DFT results

1. molybdenite (MoS<sub>2</sub>) (P6<sub>3</sub>/mmc, hexagonal), Se<sub>S</sub>–N<sub>S</sub>, 2H polytype, at the measured lattice, charge 0, C1 symmetry, local vibrational mode: the 4th highest of 4, mostly of atoms other than the defect's N, in a phonon gap: r2SCAN (remark: its lab check passed, but had no case like this) harmonic wavenumber 253 cm-1